First-principles data

PtSi (space group Pnma), free-standing 0.98 nm diameter [100] nanowire, 28 atoms per repeat, as Pt14Si14 / r2SCAN / share of the bulk's bonds lost in the ideal cut (bonds of up to 2.9 Å): 21 % / share of undercoordinated atoms in the ideal cut: 71 %
Ti (space group P6_3/mmc, hexagonal), unsupported nanowire of diameter 0.47 nm with its axis along [2-1-10], made, 3-atom repeat unit / r2SCAN / share of the bulk's bonds lost in the ideal cut (bonds of up to 3.45 Å): 56 % / share of undercoordinated atoms in the ideal cut: 100 %
PtAl2 (space group Fm-3m, cubic), unsupported nanowire of diameter 1.05 nm with its axis along [110], made, 21 atoms/cell, cell formula Al14Pt7 / r2SCAN / share of the bulk's bonds lost in the ideal cut (bonds of up to 3.07 Å): 26 % / share of undercoordinated atoms in the ideal cut: 76 %
WC (space group P-6m2, hexagonal), unsupported nanowire of diameter 1.59 nm with its axis along [0001], made, 54 atoms/cell, cell formula W27C27 / r2SCAN / share of the bulk's bonds lost in the ideal cut (bonds of up to 2.64 Å): 11 % / share of undercoordinated atoms in the ideal cut: 33 %